Computed values

1. hydroxylated m-HfO₂(001) [7.6 bridging OH nm⁻², 1.9 OH nm⁻² → Cl], reaction OH(surface) + 1/2 Cl2(g) → Cl(surface) + 1/2 O2(g) + 1/2 H2(g), 1.05 nm^2 surface supercell: HSE06//r2SCAN+rVV10 (remark: not checked against measurements) avg. reaction energy, zero to current coverage 1.55 eV
2. initially bare Si(100), with buckled dimers (p(2×2)), after adsorbing 8.5 F per nm², reaction F(g) → F(surface), 1.18 nm² cell: rev-vdW-DF2//r2SCAN+rVV10 (remark: r2SCAN+rVV10 missed its lab check on metals; a rebuilt layer, which a real surface needn't reach) avg. reaction energy, zero to current coverage -5.65 eV
3. bare Al(111) following sulfur adsorption, 14.5 × 10¹⁴ cm⁻² S added, reaction H2S(g) → S(surface) + H2(g), 0.83 nm^2 surface supercell: r2SCAN+rVV10 (remark: this method missed its lab check; a rebuilt layer, which a real surface needn't reach) avg. reaction energy, zero to current coverage -1.82 eV
4. bare Cu(111) following bromine adsorption, 6.1 × 10¹⁴ cm⁻² Br added, reaction HBr(g) → Br(surface) + 1/2 H2(g), 0.66 nm^2 surface supercell: RPBE//r2SCAN+rVV10 (remark: r2SCAN+rVV10 missed its lab check) avg. reaction energy, zero to current coverage -0.87 eV
5. OH-terminated a-SiO₂ with 1.4 HF/nm² adsorbed (rearranged structure), reaction HF(g) → HF(surface, split or whole), 1.45 nm^2 surface supercell: rev-vdW-DF2//r2SCAN+rVV10 (remark: not checked against measurements; a rebuilt layer, which a real surface needn't reach; one patch of a glass that a learned potential made) avg. reaction energy, zero to current coverage -0.94 eV, mean energy of reaction for raising the coverage from 0.7 per nm² to this value -0.79 eV